| Formula | Symmetry | Theory | DOS at EF [per eV per atom] |
|---|---|---|---|
| Hf1 In4 Rh5 | No. 123 | DFT-r2SCAN | 0.50 |
| C1 In1 N1 Sc3 | No. 164 | DFT-r2SCAN | 0.47 |
| Hf2 N6 Sc3 Y1 | No. 12 | DFT-r2SCAN | 0.18 |
| Ir1 Si2 Y2 | No. 127 | DFT-r2SCAN | 0.49 |
| Mo1 W8 | No. 139 | DFT-r2SCAN | 0.39 |
| Al2 Ti3 Zn1 | No. 65 | DFT-r2SCAN | 0.32 |
| Al28 V1 | No. 217 | DFT-r2SCAN | 0.44 |
| Au1 La2 Pd1 | No. 11 | DFT-r2SCAN | 0.90 |